DFT results

Ni₇O₁₂Y in Im-3, No. 204 was studied in r²SCAN+U, where its crystal density equals 6.18 g/cm3. Within r²SCAN+rVV10, CrTe₆V₂ in C2/m, No. 12 is found to have a crystal density of 6.52 g/cm3. In experiments on La2TiO5 (Pnma), the density is 5500 kg/m³, or 5.5 g/cm³. Within r2SCAN meta-GGA, La2TiO5 in Pnma is found to have a crystal density of 5.44 g/cm3. Within r2SCAN meta-GGA, F₆Pb₂Zn in P4₂/ncm, No. 138 is found to have a crystal density of 7.76 g/cm3. Within r2SCAN meta-GGA, Ba3Sr2Cu in C2/m is found to have a crystal density of 3.29 g/cm3. Within r2SCAN meta-GGA, ordered Ba₀.₀₆₂₅Sr₀.₇₅Ca₀.₁₈₇₅ in P4/mmm, No. 123 is found to have a crystal density of 2.48 g/cm3. Within r2SCAN meta-GGA, Pd5Te2 in C2/m is found to have a crystal density of 10.7 g/cm3. KIn(C₂O₄)₂·4H₂O in I4₁/a, No. 88 was studied in r²SCAN+rVV10 (remark: elastically unstable), where its crystal density equals 2.51 g/cm3.